Calculated properties

compound; symmetry; case; functional; remark; result
Al6TeSe5; C2/m, no. 12; -; SevenNet-l3i5 (machine-learned potential); -; "transverse acoustic velocity v_T in polycrystalline form 2.692 km/s; elastic Debye temperature θ_D 323.7 K"
PbSc; P2_1/m, no. 11; -; r²SCAN; -; volume 25.2 Å3/atom
Ga2TeSe; Pm, no. 6; -; r2SCAN+D3(BJ); -; bulk elastic modulus 28 GPa
GeSi11C2; R3m, no. 160; -1.6% [0001] uniaxial strain; GGA-PBEsol; -; "DOS within ~0.4 eV of E_F 0.120 states/eV per atom; strain energy 3.052 meV/atom; stress along the uniaxial loading direction (positive for tension) -3.516 GPa"
SbNbO4; Cmc2_1, no. 36; +1.6% biaxial strain parallel to (001); PET-MAD-S 1.6+D3(BJ) (machine-learned potential); -; lowest zone-center optical phonon frequency (negative if imaginary) 34.07 cm-1
Cu2CaSiAs; I4mm, no. 107; -; TM; -; enthalpy of formation -0.50 eV per atom
SnAu2Sc; P4/mmm, no. 123; -; DFT-LDA; -; "DOS within ~0.2 eV of E_F 0.524 states/eV per atom; Fermi velocity averaged over the Fermi surface 6.525 10⁵ m/s"
CaSr2BaSe2S2; P2/m, no. 10; -; r²SCAN; doubtful; effective mass of electrons 0.42 mₑ
IrRhMo2; Pmmm, no. 47; -; GGA-PBEsol; -; enthalpy of formation -0.26 eV per atom
AlNiRuMg; F-43m, no. 216; -; DFT-LDA; -; volume 12.8 Å3/atom
Ti2GeN; P6_3/mmc, no. 194; -; PET-OMat-S (machine-learned potential); -; volume 12.9 Å3/atom
rocksalt tantalum carbide; -; -1.6% biaxial strain parallel to (110); rev-vdW-DF2; -; "DOS within ~0.2 eV of E_F 0.305 states/eV per atom; Fermi velocity averaged over the Fermi surface 9.703 10⁵ m/s; mean in-plane normal stress in the tension-positive convention -11.26 GPa"
Ga4Ti2Lu; I4/mmm, no. 139; -; r2SCAN+D3(BJ)-ATM; -; volume 16.9 Å3/atom
CuRb3I2; Immm, no. 71; (001) biaxial strain, ε_∥ = +1.5%, ε_⊥ = 0; LDA+U; -; lowest zone-center optical phonon frequency (negative if imaginary) 33.92 cm-1
In2PdAu; Pm, no. 6; -; HSE; -; volume 19.5 Å3/atom
GaIn2NaCl4; P2/m, no. 10; -; GGA-PBEsol; -; volume 27.3 Å3/atom
BiMgO3; R-3, no. 148; -2% biaxial strain parallel to (10-10); r2SCAN+D4; -; calculated band gap 1.38 eV
GaIn3; Pm-3m, no. 221; -; DFT-LDA; doubtful: the k-mesh, or the interpolation on it, may be too coarse; "DOS within ~0.2 eV of E_F 0.525 states/eV per atom; Fermi velocity averaged over the Fermi surface 11.32 10⁵ m/s"
Zn5CdSe6; P-4m2, no. 115; -; Stillinger-Weber (force field); -; volume 23.5 Å3/atom
Cu3Pt; C2/m, no. 12; same cell size and shape as PtAu3; r²SCAN; -; "average nearest-neighbor distance 2.701 Å; average Cu-site bond length (12 nearest neighbors) 2.903 Å"
PbIn2Br6; R3, no. 146; -; PET-MAD-S 1.6 (machine-learned potential); -; enthalpy of formation -1.09 eV per atom
Rb3ClBr2; P-3m1; at 0.5 GPa; GGA-PBEsol; without LO-TO splitting; highest Γ-point phonon frequency 140 cm-1
Ti2Ba3Se6; I4/mmm, no. 139; -; MACE-MPA-0 (machine-learned potential); -; enthalpy of formation -1.61 eV per atom
Ag2MgGeSe4; I-4, no. 82; +0.8% [100] uniaxial strain; r²SCAN; -; "strain energy 0.136 meV/atom; stress along the uniaxial loading direction (positive for tension) 0.214 GPa"
MoCrSi3C5; R3m, no. 160; -; GGA-PBEsol; -; enthalpy of formation 0.17 eV per atom
MoN2; P63/mmc; -1.2% uniaxial strain along [11-20]; r²SCAN; -; calculated band gap 1.12 eV
MgY2F8; C2/m; +1.5% uniaxial strain along [010]; GGA-PBEsol; -; "lowest zone-center optical phonon frequency (negative if imaginary) 109.0 cm-1; average ε_∞ 2.381; orientationally averaged refractive index in the long-wavelength limit 1.543"
Na2YBiTe4; P2/m; +1% biaxial strain in the (100) plane; GGA-PBEsol; -; "lowest zone-center optical phonon frequency (negative if imaginary) 35.21 cm-1; average ε_∞ 10.01; orientationally averaged refractive index in the long-wavelength limit 3.164"
Au9V2Nb; P-3m1, no. 164; -; HSE; -; "DOS within ~0.4 eV of E_F 0.415 states/eV per atom; spin polarization ratio near the Fermi energy 7.25 %; highest spin magnetic moment among all atomic sites 2.737 μB"
GaRh2Mn; Fm-3m, no. 225; -; HSE12; without LO-TO splitting; highest Γ-point phonon frequency 250 cm-1
Pd2Si3; P63/mmc; +1.2% uniaxial strain along [0001]; r²SCAN; -; "DOS within ~0.2 eV of E_F 0.260 states/eV per atom; strain energy 1.224 meV/atom; stress along the uniaxial loading direction (positive for tension) 1.853 GPa"
Pb5S2Se2Te; R3m, no. 160; -; PET-OMat-S (machine-learned potential); -; enthalpy of formation -0.52 eV per atom